Calculated properties

Q: What does r²SCAN give for ErSb on AlAs(001)?
A: The γ_int is 0.71 J m⁻².

Q: What does r²SCAN give for the Ge (110)–Mo3Os interface?
A: The γ_int is 1.10 J m⁻².

Q: What does r²SCAN give for AuGa2 on Si(110)?
A: The γ_int is 0.81 J m⁻².

Task: estimate the r²SCAN result for the AlAs (110)–TiSi2 interface.
Answer: γ_int 1.44 J m⁻²

Task: estimate the r²SCAN result for the 6H-SiC (0001)–Cr3Si interface.
Answer: γ_int 2.73 J m⁻²

Task: estimate the r²SCAN result for the Si (001)–ReSi interface, with segregated C.
Answer: γ_int 1.52 J m⁻²

Task: estimate the r²SCAN result for the GaAs (001)–HfGa3 interface.
Answer: γ_int 0.85 J m⁻²

Q: What does r²SCAN give for the ZnTe (110)–Pd5B2 interface?
A: The γ_int is 0.55 J m⁻².

Q: What does r²SCAN give for the 3C-SiC (001)–AuSn interface?
A: The γ_int is 1.30 J m⁻².

Task: estimate the r²SCAN result for the 3C-SiC (001)–ZrRu interface.
Answer: γ_int 1.53 J m⁻²

Task: estimate the r²SCAN result for the Si (001)–C49-TiSi2 interface, with segregated Pt.
Answer: γ_int 1.10 J m⁻²

Task: estimate the r²SCAN result for the InAs (110)–K interface.
Answer: γ_int -0.36 J m⁻²

Q: What does r²SCAN give for the CdS (0001)–CaSi2 interface?
A: The γ_int is -1.94 J m⁻².

Task: estimate the r²SCAN result for the CdS (0001)–MoB interface.
Answer: γ_int 1.57 J m⁻²

Task: estimate the r²SCAN result for ScSi on Si(110), with segregated Be.
Answer: γ_int 1.02 J m⁻²

Task: estimate the r²SCAN result for LaC2 on 6H-SiC(0001).
Answer: γ_int 1.83 J m⁻²

Task: estimate the r²SCAN result for the GaN (0001)–α-FeSi2 interface.
Answer: γ_int 1.12 J m⁻²

Task: estimate the r²SCAN result for TaV2 on c-BN(110).
Answer: γ_int 2.82 J m⁻²

Task: estimate the r²SCAN result for the ZnSe (001)–ZrVSi interface.
Answer: γ_int -0.39 J m⁻²

Task: estimate the r²SCAN result for the diamond (001)–NiSb2 interface.
Answer: γ_int 4.37 J m⁻²

Q: What does r²SCAN give for the Ge (110)–ZrTe3 interface?
A: The γ_int is 0.77 J m⁻².

Task: estimate the r²SCAN result for the H-terminated diamond (110)–Cd interface.
Answer: γ_int -0.57 J m⁻²

Q: What does r²SCAN give for TiSi on AlSb(001)?
A: The γ_int is 1.43 J m⁻².

Q: What does r²SCAN give for Zr3Cu4Si2 on AlGaSb2(110)?
A: The γ_int is 0.86 J m⁻².